DFT results

monoclinic N1 O3 Zr8 (space group P2/m, #10), temperature: 300; Boltzmann equation in r2SCAN; mean width of the phonons, as a share of their frequency, at 300 K by the Boltzmann equation in r2SCAN: 0.66 %; share of the lattice thermal conductivity that is tunnelling between modes at 300 K by the Boltzmann equation in r2SCAN: 1.08 %
monoclinic Au1 Mg2 O6 Ta1 (space group P2$_{1}$/m, #11); HSE06 with spin-orbit coupling where it matters, averaged at 300 K, over all directions; mean hole mass in HSE06: 1.16 mₑ
monoclinic Y$_{2}$O$_{3}$ (space group C2/m, #12); r2SCAN; electronic permittivity by r2SCAN: 4.03; vs experimental value: Y2O3 (Ia-3): electronic permittivity = 3.64
trigonal Al1 Bi1 O6 Te1 (space group P$\bar{3}$1c, #163); a fit to the RPA's screening (on r2SCAN's bands); inverse range of the screening: 1.37 Å⁻¹
Ti4BN2 (space group Cmcm); linear response in r2SCAN; electron-phonon coupling λ: 0.31
orthorhombic C1 Si1 Ta3 (space group Cmcm, #63); r2SCAN; bulk modulus: 256 GPa
hexagonal In1 N1 Zr2 (space group P6$_{3}$/mmc, #194); r2SCAN; volume: 17.5 Å³/atom
orthorhombic Sn1 Tl3 Zr12 (space group Pmmm, #47), (013) facet; r2SCAN; surface energy: 1.69 J/m2
ZrPdSn (space group F-43m); HSE06; calculated least direct gap: 1.46 eV
VCo (space group Pm-3m), (110) surface; r2SCAN; work function: 4.39 eV
2H-LiNbSe$_{2}$; r2SCAN+rVV10; volume: 18.0 Å³/atom
BiCrO4 (space group I41/amd); HSE06; calculated least direct gap: 1.65 eV